First-principles data

* CsRbSn2Br6 (space group Amm2): DFT-HSE06 calculated electronic band gap 1.07 eV